Computed values

| compound | case | method | remark | transition level above valence band of monolayer MoS2 (+2/+1) [eV] | transition level below conduction band of monolayer MoS2 (+2/+1) [eV] | transition level above valence band of amorphous Al2O3 (+2/+1) [eV] | transition level below conduction band of amorphous Al2O3 (+2/+1) [eV] |
|---|---|---|---|---|---|---|---|
| vacant O site near the amorphous Al2O3/monolayer MoS2 interface | within a-Al2O3, 3.8 Å beyond interface 2, first shell of 3 Al | HSE06+D3(BJ) | one site in one model; a nearby site is lower; a lower state of another sort isn't counted; not converged with the cell's size; a lower structure may be missing; this method missed its lab check | 2.08 | 0.04 | 3.03 | 2.40 |